[ωB97M-V/SMD//B3LYP-D4] the aqueous cleavage of the Si-Si bond of SiH2(OH)-SiH2SiH3 (a cluster model of silicon) by HF2⁻, 3 further explicit waters, etchant at 1 mol/L, associative path (remark: this method missed its lab check; the change with temperature is unreliable): Gibbs free energy barrier at 80 °C (largest rise from the reactants or any preceding minimum) = 63.2 kJ/mol, log10 of the Eyring rate constant per bond (s⁻¹) at 80 °C and 1 M etchant = 3.5
[transition-state theory on r2SCAN+rVV10] regular-density glassy SiO2 (structure created by bond switching), one Ar atom, closest guest–host pair Ar···O at 2.62 Å, in one cell's bottleneck, bounded by a ring of 7 Si plus 7 O and centred 2.33 Å from the nearest atom of the glass without the guest (remark: this method missed its lab check on average over such films; the glass is a bond-switching model; uncertain by an order of magnitude or more; this model of silica is too open, and so too permeable): cell-specific log10 permeability (mol/(m s Pa), dilute gas, T = 25 °C) = -30.3, cell-specific log10 permeability (mol/(m s Pa), dilute gas, T = 200 °C) = -24.4, cell-specific log10 permeability (mol/(m s Pa), dilute gas, T = 400 °C) = -21.3, cell-specific log10 permeability (mol/(m s Pa), dilute gas, T = 900 °C) = -18.3
[binary-encounter-Bethe (BEB) theory on Hartree-Fock orbitals with an ωB97M-V threshold] gaseous WF5(OiPr), name: pentafluoro(isopropoxo)tungsten (remark: not checked against measurements; Hartree-Fock's electronic state may differ from DFT's): maximum total electron-impact ionization cross section = 16.0 Å², E(σ_max) for electron-impact ionization = 105 eV
[rev-vdW-DF2//r2SCAN+rVV10] TiN(111), with a full layer of O in the places of the next N, after adsorbing 12.9 F per nm², reaction F(g) → F(surface), 0.93 nm^2 surface supercell (remark: not checked against measurements; a rebuilt layer, which a real surface needn't reach): mean energy change of the reaction on going from zero to this coverage = -4.57 eV
[r2SCAN + Landauer transport] the Σ5 (001) twist grain boundary in CsCl-type IrAl (remark: this method missed its lab check on pure metals' clean boundaries; a lower structure may exist; may not be converged): specific resistance = 14.7 fΩ m², average reflection probability R = 82.7 %, specific Landauer conductance (per unit area) = 0.05629 ×10¹⁵ S/m²
[a collision-limit estimate on PBE0-D3(BJ)] gas-phase reaction SiH2I2 → SiHI2 + H (remark: not checked against measurements): log10 k∞ (s⁻¹), upper bound, 200 °C = -20.7, log10 k∞ (s⁻¹), upper bound, 300 °C = -14.1, log10 k∞ (s⁻¹), upper bound, 400 °C = -9.4
[r2SCAN-D4//ωB97X-D3(BJ)] gaseous Ru(acac)(CO), name: (acetylacetonato)(carbonyl)ruthenium (remark: not checked against measurements): first vertical ionization energy = 7.41 eV, adiabatic ionization energy = 7.08 eV, vertical electron affinity (VEA) = 1.18 eV
[ωB97X-D3(BJ)] HfCl4···cyclo[NHSiH2NHSiH2] reactant complex leading to Hf(NHSiH2NHSiH2Cl)Cl3 in the gas phase, singlet; second reactant: a molecular model of a silazane ring of two Si; surface modeled: silicon nitride: sum of Hirshfeld charges on the atoms of the first reactant = -0.18 e